Ni4Si3Ge (Pm), +3% uniaxial strain along [100], other dimensions held by LAK (remark: doubtful: the k-mesh, or the interpolation on it, may be too coarse) => average DOS within approximately ±0.2 eV of the Fermi level 0.265 states/eV per atom
NiCoCaP2 (I-4m2), on the lattice of CaCoNiAs2 by DFT-PBEsol => average DOS within approximately ±0.2 eV of the Fermi level 0.832 states/eV per atom
HfNb2MoN4 (P2/m) by LAK => average DOS within approximately ±0.2 eV of the Fermi level 0.245 states/eV per atom
Hf2Pd (Fm-3m), on the lattice of PdAl2 by DFT-PBEsol => average DOS within approximately ±0.2 eV of the Fermi level 1.125 states/eV per atom, mean Fermi velocity ⟨vF⟩ 4.158 10⁵ m/s
C15 Zn2Hf (Fd-3m) by DFT-PBE => average DOS within approximately ±0.2 eV of the Fermi level 1.178 states/eV per atom
2H-NbSe2 (P63/mmc) by DFT-PBEsol => average DOS within approximately ±0.2 eV of the Fermi level 0.893 states/eV per atom
Ta2ZnSi (Pmmm) by RPBE => average DOS within approximately ±0.2 eV of the Fermi level 0.455 states/eV per atom
Cs2PtAuO6 (Fm-3m) by TPSS => average DOS within approximately ±0.2 eV of the Fermi level 1.228 states/eV per atom